MS2 predicts that TaNbSi$_3$C$_5$ [P3m1] has a density of states N(E) averaged over approximately E$_F$ ± 0.2 eV of 0.318 states/eV per atom.